Simulation summary

crystal; system; method; remark; result
2H-MoTe2 (P63/mmc) with Ti on 4.17% of the Mo sites (5.4×10²⁰ cm⁻³); bulk layered crystal, periodic array of neutral dopants, at the undoped r2SCAN+rVV10 lattice, site symmetry mm2, no spin-orbit coupling; TASK on r²SCAN+rVV10 geometries; "not checked against measurements; another form is close in energy, and other methods may prefer it"; "calculated mean energy of the minority-spin in-gap impurity band above the valence band maximum 0.24 eV; calculated E_bottom(in-gap impurity band, minority spin) − E_VBM 0.21 eV; calculated in-gap IB maximum, E_max − Ev (minority spin) 0.30 eV; occupancy of the minority-spin in-gap impurity band 0.0 %; percentage titanium character of the dopant-induced in-gap band in the minority spin channel 12 %; total projected weight on Ti's neighbors of the in-gap impurity states in the minority spin channel 7 %"
Tl-doped 4H-SiC (P6₃mc, 1.56% of Si sites substituted, 7.6×10²⁰ cm⁻³); charge-neutral periodic doping, hexagonal site bonded to 4 carbon atoms, cell fixed to the undoped r2SCAN lattice, dopant site symmetry 3m, no spin-orbit interaction; TASK on r²SCAN geometries; "not checked against measurements; another form is close in energy, and other methods may prefer it; its carriers are neither clearly free nor bound; the valence band edge is ill-defined"; "calculated mean energy of the minority-spin in-gap impurity band above the valence band maximum 0.24 eV; calculated E_bottom(in-gap impurity band, minority spin) − E_VBM 0.15 eV; calculated in-gap IB maximum, E_max − Ev (minority spin) 0.34 eV; occupancy of the minority-spin in-gap impurity band 18 %; percentage thallium character of the dopant-induced in-gap band in the minority spin channel 13 %; total projected weight on Tl's neighbors of the in-gap impurity states in the minority spin channel 30 %"